Computed values

PaHI$_6$ in No. 12 / r2SCAN+rVV10 shifted to the HSE06 gap / computed absorption edge offset above E$_g$ 0.30 eV / photon energy at which the direct absorption coefficient reaches 10 μm⁻¹ 2.96 eV / absorption coefficient at 589 nm from direct transitions 0.00 per μm / limiting efficiency of a 0.5-micrometre-thick solar cell based on the direct absorption spectrum 11.4 %
C12H14BiBr5N2 in P21/c / r2SCAN shifted to the HSE06 gap+SOC / computed absorption edge offset above E$_g$ 0.00 eV / photon energy at which the direct absorption coefficient reaches 10 μm⁻¹ 2.06 eV / limiting efficiency of a 0.5-micrometre-thick solar cell based on the direct absorption spectrum 20.8 %
Ag$_2$MgGeTe$_4$ in No. 121 / r2SCAN+rVV10 shifted to the HSE06 gap / computed absorption edge offset above E$_g$ 0.04 eV / photon energy at which the direct absorption coefficient reaches 10 μm⁻¹ 1.51 eV / absorption coefficient at 589 nm from direct transitions 22 per μm / limiting efficiency of a 0.5-micrometre-thick solar cell based on the direct absorption spectrum 24.9 %
Cd$_2$PCl in No. 122 / r2SCAN+rVV10 shifted to the HSE06 gap / computed absorption edge offset above E$_g$ 0.11 eV / photon energy at which the direct absorption coefficient reaches 10 μm⁻¹ 3.02 eV / absorption coefficient at 589 nm from direct transitions 1.6 per μm / limiting efficiency of a 0.5-micrometre-thick solar cell based on the direct absorption spectrum 19.8 %
Li$_3$PaSe$_4$ in No. 13 / r2SCAN shifted to the HSE06 gap / computed absorption edge offset above E$_g$ 0.05 eV / photon energy at which the direct absorption coefficient reaches 10 μm⁻¹ 2.51 eV / absorption coefficient at 589 nm from direct transitions 0.00 per μm / limiting efficiency of a 0.5-micrometre-thick solar cell based on the direct absorption spectrum 15.6 %
Ba$_2$CrHfO$_6$ in No. 139 / r2SCAN+U shifted to the HSE06 gap / computed absorption edge offset above E$_g$ 0.57 eV / photon energy at which the direct absorption coefficient reaches 10 μm⁻¹ 3.30 eV / absorption coefficient at 589 nm from direct transitions 0.063 per μm / limiting efficiency of a 0.5-micrometre-thick solar cell based on the direct absorption spectrum 11.9 %
UAsSe$_4$ in No. 10 / r2SCAN+rVV10 shifted to the HSE06 gap / computed absorption edge offset above E$_g$ 0.25 eV / photon energy at which the direct absorption coefficient reaches 10 μm⁻¹ 2.31 eV / absorption coefficient at 589 nm from direct transitions 5.2 per μm / limiting efficiency of a 0.5-micrometre-thick solar cell based on the direct absorption spectrum 23.1 %
BiI$_2$Br in No. 12 / r2SCAN shifted to the HSE06 gap+SOC / computed absorption edge offset above E$_g$ 0.15 eV / photon energy at which the direct absorption coefficient reaches 10 μm⁻¹ 2.34 eV / absorption coefficient at 589 nm from direct transitions 1.8 per μm / limiting efficiency of a 0.5-micrometre-thick solar cell based on the direct absorption spectrum 18.6 %
Ra$_2$AsCl in No. 166 / r2SCAN+rVV10 shifted to the HSE06 gap / computed absorption edge offset above E$_g$ 0.01 eV / photon energy at which the direct absorption coefficient reaches 10 μm⁻¹ 2.26 eV / absorption coefficient at 589 nm from direct transitions 7.7 per μm / limiting efficiency of a 0.5-micrometre-thick solar cell based on the direct absorption spectrum 26.6 %
CsHgHF$_6$ in No. 8 / r2SCAN shifted to the HSE06 gap / computed absorption edge offset above E$_g$ 0.13 eV / photon energy at which the direct absorption coefficient reaches 10 μm⁻¹ 2.67 eV / absorption coefficient at 589 nm from direct transitions 0.72 per μm / limiting efficiency of a 0.5-micrometre-thick solar cell based on the direct absorption spectrum 13.6 %
Rb$_2$PtI$_4$ in No. 139 / r2SCAN+rVV10 shifted to the HSE06 gap / computed absorption edge offset above E$_g$ 0.94 eV / photon energy at which the direct absorption coefficient reaches 10 μm⁻¹ 3.55 eV / absorption coefficient at 589 nm from direct transitions 0.00 per μm / limiting efficiency of a 0.5-micrometre-thick solar cell based on the direct absorption spectrum 2.2 %
Rb2CuIrCl6 in P-3m1 / r2SCAN+rVV10 shifted to the HSE06 gap / computed absorption edge offset above E$_g$ 0.17 eV / photon energy at which the direct absorption coefficient reaches 10 μm⁻¹ 2.91 eV / absorption coefficient at 589 nm from direct transitions 0.00 per μm / limiting efficiency of a 0.5-micrometre-thick solar cell based on the direct absorption spectrum 8.0 %
NiTeO2 in P1 / r2SCAN+U shifted to the HSE06 gap / computed absorption edge offset above E$_g$ 0.25 eV / photon energy at which the direct absorption coefficient reaches 10 μm⁻¹ 3.18 eV / absorption coefficient at 589 nm from direct transitions 0.00 per μm / limiting efficiency of a 0.5-micrometre-thick solar cell based on the direct absorption spectrum 7.4 %
FrAmBr6 in R-3m / r2SCAN+rVV10 shifted to the HSE06 gap / computed absorption edge offset above E$_g$ 0.26 eV / photon energy at which the direct absorption coefficient reaches 10 μm⁻¹ 1.31 eV / absorption coefficient at 589 nm from direct transitions 23 per μm / limiting efficiency of a 0.5-micrometre-thick solar cell based on the direct absorption spectrum 17.9 %
SrAgBiSe3 in P21/m / r2SCAN+rVV10 shifted to the HSE06 gap / computed absorption edge offset above E$_g$ 0.51 eV / photon energy at which the direct absorption coefficient reaches 10 μm⁻¹ 2.70 eV / absorption coefficient at 589 nm from direct transitions 1.0 per μm / limiting efficiency of a 0.5-micrometre-thick solar cell based on the direct absorption spectrum 16.9 %
Ca$_2$MgRhO$_6$ in No. 12 / r2SCAN shifted to the HSE06 gap / computed absorption edge offset above E$_g$ 0.13 eV / photon energy at which the direct absorption coefficient reaches 10 μm⁻¹ 1.66 eV / absorption coefficient at 589 nm from direct transitions 58 per μm / limiting efficiency of a 0.5-micrometre-thick solar cell based on the direct absorption spectrum 30.0 %